1. amorphous Al2O3 with 7.2 OH/nm², H2O adsorbed on a full inhibitor layer of (dimethylamino)trimethylsilane (bound by SiMe3(NMe2) + H* → SiC3H9* + C2H7N; 2.7 per nm²), A = 1.11 nm² per cell: r2SCAN+rVV10 (remark: one patch of a glass that a learned potential made; the slab has a lower form) d(O_ads–Al_surf), shortest 2.28 angstrom, d(H_ads–O_surf), shortest 1.71 angstrom, maximum relative elongation of the molecule's O–H bonds on adsorption 4 %, q_Bader of the adsorbed molecule -0.04 e